Simulation summary

Crystal, Symmetry, Theory, Result
Sc4SnGeC2, P-6m2, r²SCAN, permittivity at 633 nm (ε1) -2.7; permittivity at 633 nm (ε2) 19
tetragonal Ca2 Ge3 Ir4 Sb1, P-4m2, r²SCAN, colour CIELAB (L*) 79; colour CIELAB (a*) 0.00; colour CIELAB (b*) 10; colour CIELAB (C*) 10
Ni6PdPt3, P21/m, r²SCAN, states at the Fermi level per eV per atom of its element (Ni 3d) 1.02; states at the Fermi level per eV per atom of its element (Pd 4d) 0.63; states at the Fermi level per eV per atom of its element (Pt 5d) 0.42
SrMnGe2, P21/m, r²SCAN, resistivity times mean free path along worst axis 71.3 ×10⁻¹⁶ Ω m²
tetragonal Ag12 Ga1 Zn3, P4/mmm, r²SCAN, absorption of a small sphere in water (400 to 700 nm) 27 μm²/μm³; absorption of a small sphere in water (700 to 1350 nm) 1.2 μm²/μm³
monoclinic Ag1 F10 Hg4, C2/m, r2SCAN shifted to the HSE06 gap, calculated onset above band gap 0.36 eV; onset of direct absorption at 10 per μm 4.06 eV; direct absorption at 589 nm 0.00 per μm; efficiency of an ideal solar cell 0.5 μm thick by direct absorption 5.3 %
monoclinic F1 Hg1 Na1 O4 S1, C2/c, HSE06, calculated band gap 3.71 eV
TlAcFe2O6, Imm2, r2SCAN+U, "sizes of spin moments (with spin-orbit coupling, Fe) 3.88 μB"
A15 Zr3Sn, Pm-3n, r²SCAN, mean Bader basin volume (Zr) 19.7 Å³; mean Bader basin volume (Sn) 30.5 Å³
monoclinic ordered K1.5Na0.5TlBr3, C2/m, r2SCAN+rVV10, nearest neighbours (Na–Br) 3.08 Å; nearest neighbours (K–Br) 3.20 Å; nearest neighbours (Tl–Br) 3.27 Å
LaAuO, P4/nmm, r²SCAN, bulk modulus 80 GPa
HfZr, P-6m2, r²SCAN, colour CIELAB (L*) 83; colour CIELAB (a*) -3; colour CIELAB (b*) 3; colour CIELAB (C*) 5
triclinic C10H17NO, P-1, r2SCAN+rVV10, volume 7.7 Å³ per atom
hexagonal C15 La12 Mn5, P-62m, r²SCAN, mean Bader charge (La) 1.55 e; mean Bader charge (Mn) 0.52 e; mean Bader charge (C) -1.42 e
Tl2AgCuCl6, I4/mmm, r2SCAN+U+rVV10, nearest neighbours (Cu–Cl) 2.28 Å; nearest neighbours (Ag–Cl) 2.42 Å; nearest neighbours (Tl–Cl) 3.45 Å
RbBa2TeO6, P21/c, r²SCAN, field gradient Vzz (Rb) -4.29 ×10²¹ V/m²; field gradient's asymmetry (Rb) 0.56; quadrupole coupling size (Rb) 13.8 MHz; highest NQR line (Rb) 7.28 MHz; field gradient Vzz (Ba) -7.26 ×10²¹ V/m²; field gradient's asymmetry (Ba) 0.46